{"compound": "ZnO", "space_group": "F-43m", "method": "PET-OMat-S (machine-learned potential)", "longitudinal sound velocity vl (polycrystalline) [km/s]": 5.795, "vt (polycrystal) [km/s]": 2.750, "Debye temperature from elastic constants [K]": 397.9, "experiment": "ZnO (P63mc): longitudinal speed of sound = 6.4 km/s (300 K), transverse speed of sound = 3 km/s; ZnO (wurtzite, P63mc): Debye temperature = 416 K (extrapolated to 0 K)"}
{"compound": "Co1 Cr2 Ge2 Mn1", "space_group": "P3m1", "method": "vdW-DF-cx", "remark": "not the ground state", "density of electronic states g(E) within roughly 0.2 eV on either side of the Fermi level [states/eV per atom]": 0.881, "degree of spin polarisation around EF [%]": 15.43, "maximum site-projected spin moment [Bohr magnetons]": 2.187}
{"compound": "N2 O3 Ti3", "space_group": "Cm", "system": "(010)-plane biaxial strain: +1%", "method": "HSEsol", "computed smallest direct gap [eV]": 2.830}
{"compound": "Hg2 Mg2 Se3 Te1", "space_group": "Cm", "method": "PW91", "remark": "doubtful: the gap is so narrow that the bands may be inverted", "hole effective mass (harmonic mean over directions) [m_e]": 0.176}
{"compound": "CrPtO2", "space_group": "C2/m", "system": "-2% biaxial strain in the (010) plane", "method": "CHGNet 0.3.0 (machine-learned potential)", "remark": "doubtful", "ΔE vs. the undeformed cell [meV/atom]": 7.008, "mean in-plane normal stress in the tension-positive convention [GPa]": -5.199}
{"compound": "Fe2PtNi", "space_group": "Pmmm", "system": "+4.5% biaxial strain in the (010) plane", "method": "PBEsol", "longest center-to-vertex distance in the Pt coordination polyhedron [Å]": 2.727, "lattice strain Δd/d0 of the (010) planes [%]": -5.213}
{"compound": "ordered GaTe0.5Se0.5", "space_group": "P-3m1", "system": "uniaxial [0001] strain of -1.2%", "method": "MACE-MPA-0+D3(BJ) (machine-learned potential)", "ΔE vs. the undeformed cell [meV/atom]": 0.558, "longitudinal stress in uniaxial tension (+) or compression (−) [GPa]": -0.558}
{"compound": "Hf2Br3Cl3", "space_group": "Cm", "method": "optB88-vdW", "density of electronic states g(E) within roughly 0.2 eV on either side of the Fermi level [states/eV per atom]": 0.670}
{"compound": "ordered Rb0.5Li0.5S", "space_group": "P3m1", "method": "PBE", "volume [Å³ per atom]": 27.6}
{"compound": "Ba1 Bi4 Ca1 Mn2", "space_group": "P4mm", "system": "(100)-plane biaxial strain: +1%", "method": "PBE", "remark": "not the ground state", "degree of spin polarisation around EF [%]": -16.55, "maximum site-projected spin moment [Bohr magnetons]": 3.851}
{"compound": "AlNbO4 (aluminum orthoniobate)", "space_group": "P21", "method": "PBE", "remark": "doubtful", "hole effective mass (harmonic mean over directions) [m_e]": 2.045}
{"compound": "N4 Nb1 Ta1 Zr2", "space_group": "Pmm2", "system": "(001)-plane biaxial strain: -1%", "method": "r2SCAN", "lattice constant a [Å]": 3.034, "lattice parameter b [Å]": 5.477, "unit cell dimension c [Å]": 5.363, "calculated density [g/cm³]": 9.544, "mean distance to the closest neighbouring atom [Å]": 2.214, "shortest N nearest-neighbour distance [Å]": 2.198}
{"compound": "ordered Ta0.2Nb0.8C", "space_group": "C2/m", "system": "lattice fixed to that of TaNb4N5", "method": "r2SCAN", "mean distance to the closest neighbouring atom [Å]": 2.193, "average distance from the C site to its 6 nearest neighbors [Å]": 2.213}
{"compound": "Ge2 Hf1 O8 Zr1", "space_group": "I-4", "method": "MACE-MPA-0 (machine-learned potential)", "c44 [GPa]": 72.72, "VRH Poisson's ratio": 0.312, "longitudinal sound velocity vl (polycrystalline) [km/s]": 6.869, "vt (polycrystal) [km/s]": 3.591, "Debye temperature from elastic constants [K]": 542.5}
{"compound": "Ge2 Pd6 Si1", "space_group": "P3", "system": "(0001)-plane biaxial strain: +1.6%", "method": "MACE-MPA-0 (machine-learned potential)", "ΔE vs. the undeformed cell [meV/atom]": 2.087, "mean in-plane normal stress in the tension-positive convention [GPa]": 1.280}
{"compound": "F6 In1 Y1", "space_group": "P4/mmm", "method": "PBEsol", "ΔHf [eV per atom]": -3.28}
{"compound": "B3 Ga1 N3 P1", "space_group": "Pmm2", "system": "pressurized to 4 GPa", "method": "HSE06@PBE", "computed smallest direct gap [eV]": 2.587}
{"compound": "beta-gallium mononitride", "system": "(001)-plane biaxial strain: +1%", "method": "HSE06@PBE", "computed energy band gap [eV]": 2.88, "experiment": "unstrained GaN (zincblende, F-43m): band gap = 3.24 eV (300 K, direct)"}
{"compound": "FePdNiPt", "space_group": "P4/mmm", "system": "-1.2% biaxial strain in the (001) plane", "method": "MACE-MPA-0 (machine-learned potential)", "volume [Å³ per atom]": 13.7}
{"compound": "wurtzite magnesium monosulfide", "method": "PBE", "calculated density [g/cm³]": 2.026, "mean distance to the closest neighbouring atom [Å]": 2.465, "lattice constant a [Å]": 4.054, "unit cell dimension c [Å]": 6.492, "average distance from the Mg site to its 4 nearest neighbors [Å]": 2.467, "experiment": "MgS (cubic, Fm-3m): density = 2.68 g/cm³ (298 K)"}
{"compound": "ordered PbGe0.5Sn0.5", "space_group": "P3m1", "system": "pressurized to 3 GPa", "method": "r2SCAN", "volume [Å³ per atom]": 32.7}
{"compound": "InSn", "space_group": "P63/mmc", "method": "PBE", "remark": "doubtful", "mean magnitude of the group velocity on the Fermi surface [10⁵ m/s]": 9.887, "energy relative to the Cmme phase [meV/atom]": 77.29}
{"compound": "Mo2 S7 Se1 W2", "space_group": "Cm", "system": "(100)-plane biaxial strain: +3%", "method": "GFN1-xTB (tight binding)", "ΔE vs. the undeformed cell [meV/atom]": 19.36, "mean in-plane normal stress in the tension-positive convention [GPa]": 5.629}
{"compound": "Mo1 N3 Ta1 W1", "space_group": "P-6m2", "method": "PBEsol", "volume [Å³ per atom]": 10.2}
{"compound": "In1 Se5 Sr2 Y1", "space_group": "Cmc21", "method": "MACE-MPA-0 (machine-learned potential)", "lowest zone-center optical phonon frequency (negative if imaginary) [cm⁻¹]": 38.54}
{"compound": "Co1 Fe1 Ni2 Si8", "space_group": "P4mm", "method": "PW91", "density of electronic states g(E) within roughly 0.4 eV on either side of the Fermi level [states/eV per atom]": 0.337}
{"compound": "InTe", "space_group": "P-6m2", "method": "LDA", "remark": "without LO-TO splitting", "highest-frequency Γ mode without LO–TO splitting [cm⁻¹]": 209}
{"compound": "Li1 Na2 O4 Sb1", "space_group": "P-6m2", "system": "(0001) biaxial strain, ε∥ = +1%, ε⊥ = 0", "method": "PBEsol", "mean distance to the closest neighbouring atom [Å]": 2.078, "shortest Sb nearest-neighbour distance [Å]": 1.873, "longest center-to-vertex distance in the Sb coordination polyhedron [Å]": 2.100}
{"compound": "B2 N1 P1", "space_group": "R3m", "method": "PBE", "computed smallest direct gap [eV]": 1.351}
{"compound": "Cu1 Rh1", "space_group": "P-6m2", "method": "PBE", "density of electronic states g(E) within roughly 0.4 eV on either side of the Fermi level [states/eV per atom]": 1.216, "degree of spin polarisation around EF [%]": -15.55, "maximum site-projected spin moment [Bohr magnetons]": 0.336}
{"compound": "Al1 As1 Ga1 P1", "space_group": "P3m1", "system": "(0001)-plane biaxial strain: +1%", "method": "GW (G0W0@PBE)", "computed smallest direct gap [eV]": 1.769}
{"compound": "GaAl2N3", "space_group": "P3m1", "system": "+2% biaxial strain in the (11-20) plane, other dimensions held", "method": "PBEsol", "remark": "without LO-TO splitting", "highest-frequency Γ mode without LO–TO splitting [cm⁻¹]": 733}